Simulation summary

Within DFT-PBEsol, neutral mercury on the zinc site (site 3 of 3) in ordered Hg0.4Zn0.6S [No. 8] (30-atom supercell, referenced to the pure elements) is found to have an energy of formation of 1.24 eV.

A neutral antimony vacancy defect (site 2 of 2) in ordered InP0.5Sb0.5 [No. 156] (32-atom supercell, referenced to the pure elements) was studied in DFT-PBEsol (remark: doubtful), where its energy of formation equals 1.40 eV.

Within DFT-PBE, neutral antimony on the germanium site in a sheet of GeSb2Se2Te2 (28-atom supercell, referenced to the pure elements) is found to have an energy of formation of 0.30 eV.

Within PET-OMAD-S+D3(BJ) (machine-learned potential), a neutral sulfur vacancy defect (site 2 of 4) in ordered W0.75Mo0.25S2 [No. 44] (24-atom supercell, referenced to the pure elements) is found to have an energy of formation of 3.68 eV.

Within DFT-PBE, a neutral oxygen vacancy defect (site 4 of 4) in ordered Hf0.5Zr0.5O2 [No. 11] (24-atom supercell, referenced to the pure elements) (remark: doubtful: it includes the strain energy of another functional's geometry) is found to have an energy of formation of 5.74 eV.

A neutral silicon vacancy defect (next to 2 Mo, 5 Si, 2 V and 1 W) in VWMo2Si8 [No. 119] (24-atom supercell, referenced to the pure elements) was studied in DFT-PBE, where its energy of formation equals 2.90 eV.

Within DFT (LDA), a neutral hydrogen interstitial in MgSc7 [No. 187] (Sc-rich environment, 24 atoms per supercell) is found to have an energy of formation of -1.05 eV.

A neutral Ga vacancy (site 1 of 2) in Ga2AlAs3 [Cm] (under -1.6% of biaxial strain in the (10-10) plane ({211} on the underlying cubic axes), 24-atom cell, from the pure elements) was studied in MACE-MPA-0 (machine-learned potential), where its energy of formation equals 2.56 eV.

Neutral rubidium on the cesium site in ordered Cs0.5Rb0.5GaS2 [No. 5] (32-atom supercell, referenced to the pure elements) was studied in DFT-PBE, where its energy of formation equals 0.13 eV.

A neutral sulfur vacancy defect in PbSnSTe [No. 160] (28-atom supercell, referenced to the pure elements) was studied in PET-OMat-S (machine-learned potential), where its energy of formation equals 1.84 eV.

Within DFT-PBEsol, a neutral O vacancy (site 2 of 6) in Mg2BiSb3O12 [Cmm2] (36-atom cell, from the pure elements) is found to have an energy of formation of 3.49 eV.

Within DFT-PBE, a neutral antimony vacancy defect (next to 4 In and 2 Sb) in ordered In0.5Ga0.5Sb [No. 8] (32-atom supercell, referenced to the pure elements) (remark: doubtful: it includes the strain energy of another functional's geometry) is found to have an energy of formation of 0.07 eV.

Neutral silicon on the lead site in PbSiC2 [No. 160] (-1% biaxial epitaxial strain on (0001) (ordered-phase indexing), 28-atom simulation cell, elemental phases as reference) was studied in PBE+D3(BJ) (remark: doubtful: it includes the strain energy of another functional's geometry), where its energy of formation equals -4.33 eV.

A neutral hydrogen interstitial in ordered Zn0.25Cd0.75Te [No. 215] (32-atom supercell, referenced to the pure elements) was studied in PET-OMAD-S (machine-learned potential), where its energy of formation equals 1.21 eV.

A neutral oxygen vacancy defect in rutile tin dioxide (Sn-rich environment, 24 atoms per supercell) was studied in PET-OMat-S+D3(BJ) (machine-learned potential), where its energy of formation equals 1.56 eV.

Within PBE+D3(BJ), a neutral oxygen vacancy defect in hafnium oxide [No. 164] (O-rich environment, 27 atoms per supercell) is found to have an energy of formation of 6.99 eV.

Within DFT-PBE, neutral zirconium on the hafnium site in HfZrCN [No. 160] (28-atom supercell, referenced to the pure elements) is found to have an energy of formation of 0.13 eV.

Within MACE-MPA-0+D3(BJ) (machine-learned potential), neutral aluminum on the indium site (next to 1 As and 3 Sb) in ordered In0.4Al0.6As0.4Sb0.6 [No. 8] (30-atom supercell, referenced to the pure elements) is found to have an energy of formation of -0.19 eV.

Within DFT-PBE, a neutral phosphorus vacancy defect (site 6 of 6) in ordered In0.5Ga0.5P [No. 156] (36-atom supercell, referenced to the pure elements) (remark: doubtful) is found to have an energy of formation of 2.06 eV.

Within r²SCAN+D3(BJ), the neutral oxygen self-interstitial in YCdInO4 [No. 160] (28-atom supercell, referenced to the pure elements) is found to have an energy of formation of 0.47 eV.

A neutral boron vacancy defect in AlBNP [No. 156] (36-atom supercell, referenced to the pure elements) was studied in PET-OMat-S+D3(BJ) (machine-learned potential), where its energy of formation equals 2.76 eV.

A neutral cobalt vacancy defect in Ti3Co3Ge2Si [No. 143] (27-atom supercell, referenced to the pure elements) was studied in DFT-r2SCAN (remark: doubtful: it includes the strain energy of another functional's geometry), where its energy of formation equals 1.58 eV.

Within MACE-MPA-0 (machine-learned potential), a neutral Sn vacancy in SnSi2Ge3 [P3m1] (24-atom cell, from the pure elements) is found to have an energy of formation of 1.14 eV.

Within PET-OMat-S (machine-learned potential), a neutral gold vacancy defect (site 3 of 3) in Au5CoSn6 [No. 164] (36-atom supercell, referenced to the pure elements) is found to have an energy of formation of 1.10 eV.